compound  space group  system  method  remark  isotropic ¹⁴N hyperfine coupling a [MHz]  axial ¹⁴N hyperfine coupling b (A∥ = a + 2b) [MHz]  quadrupole coupling eQVzz/h of ¹⁴N [MHz]  net spin on the atom (in its Voronoi cell) [electrons]
beta-Si3N4  P63/m, #176  substitutional C impurity at the N site paired with a substitutional C impurity at the N site (C_N–C_N), charge -1, spin 1/2, on the N site with 3 Si at a mean 1.73 Å and the N site with 3 Si at a mean 1.73 Å, about C3h symmetry, nucleus: N with 3 Si at 1.74 Å, 3.0 Å from the atom with the most spin, mean of 2 alike  DD-PBE0 on HSE06 geometries  this charge is never the stable one  3.38  1.39  -2.30  0.027